First-principles data

According to r2SCAN, static, by perturbation theory, ZnTe in P63mc has a zero-frequency NLO coefficient d for co-polarized fields, maximized over direction of 63.06 pm/V and a d_powder(ω = 0) of 31.71 pm/V.
At the r2SCAN, static, by perturbation theory level, lithium aluminum diselenide in Pna21, no. 33 shows a zero-frequency NLO coefficient d for co-polarized fields, maximized over direction of 5.58 pm/V and a d_powder(ω = 0) of 3.45 pm/V.
At the r2SCAN, static, by perturbation theory level, NaSrBP2O8 in Cc, no. 9 shows a zero-frequency NLO coefficient d for co-polarized fields, maximized over direction of 0.682 pm/V and a d_powder(ω = 0) of 0.48 pm/V.